Computed values

With DFT (r2SCAN), we obtain for Rh$_5$IrPt$_6$ in Immm a DOS(E$_F$) of 1.55 per eV per atom.

With hybrid DFT (HSE06), we obtain for diboron tetrachloride (B$_2$Cl$_4$) in Pbca a calculated electronic band gap of 4.00 eV.

With DFT (r2SCAN), we obtain for MgPt3 in Cmmm a 400–700 nm absorption cross section per volume of a sphere in water in the small-particle limit of 20 μm²/μm³ and a 700–1350 nm absorption cross section per volume of a sphere in water in the small-particle limit of 3.3 μm²/μm³.

With hybrid DFT (HSE06), we obtain for ErLuAg$_2$O$_4$ in P$\bar{3}$m1 (remark: 4f levels left out) a calculated electronic band gap of 3.62 eV.

Calculations on NbRh5In4 in P4/mmm with DFT (r2SCAN) yield a spectral reflectance R(λ) at 450 nm of 47 %, a spectral reflectance R(λ) at 550 nm of 51 %, a spectral reflectance R(λ) at 633 nm of 51 % and a spectral reflectance R(λ) at 650 nm of 52 %.

Calculations on Sr3Ag4Au4 in Immm with DFT (r2SCAN) yield an unscreened intraband plasma energy of 4.35 eV, a minimum Drude plasma frequency over polarization directions of 3.36 eV, a lowest plasmon excitation energy of 7.78 eV, a plasmonic FOM (−Re ε/Im ε) at 633 nm of 0.76, a total solar absorptance of an opaque surface of 38 % and a visible light transmittance of a 10 nm film of 44 %.

Calculations on PbCoPaO5 in C2/c with r2SCAN+U yield a conduction-band effective mass of 40.00 m_e.

With r2SCAN+rVV10 shifted to the HSE06 gap, we obtain for RbCdPuTe$_3$ in Cmcm a n$_∞$ of 2.46, a high-frequency dielectric constant of 6.03, an index of refraction n for 589 nm light of 2.75, a birefringence Δn at long wavelengths of 0.169, a double refraction for 589 nm light of 0.378 and a direct optical absorption onset E$_{onset}$ at 1 μm⁻¹ of 2.20 eV.